Computed values

Within r²SCAN, CsCl-type NiAl is found to have a lattice constant a of 2.863 Å. In the lab, NiAl (Pm-3m) shows a = 2.887 Å (298 K).
Within GGA-PBE, Bi-site Sb (Sb$_{Bi}$) in Bi2 Rb2 S1 Sc2 in I4/mmm, No. 139 (1 out of 10) is found to have a lattice constant a of 4.996 Å, a lattice constant c of 18.97 Å, a mean distance from the doped site to its 4 nearest neighbours of 3.111 Å and a change in volume per atom of -0.355 %.
Within PBE+D3(BJ), P substituting for S (next to 3 Mo) in TaMoS4 in P-6m2 (1 in 16) is found to have a lattice constant a of 3.237 Å, a lattice constant c of 11.86 Å, a mean distance from the doped site to its 3 nearest neighbours of 2.421 Å and a change in volume per atom of -0.604 %.
Fe3 Si1 in Pm$\bar{3}$m, No. 221 was studied in GGA-PBE, where its lattice constant a equals 3.583 Å, its density equals 7.061 g/cm³, its mean distance to the nearest neighbour equals 2.534 Å and its shortest distance between two atoms equals 2.534 Å. In the lab, Fe3 Si1 (Fm-3m) shows a density of 7.24 g/cm³ (X-ray).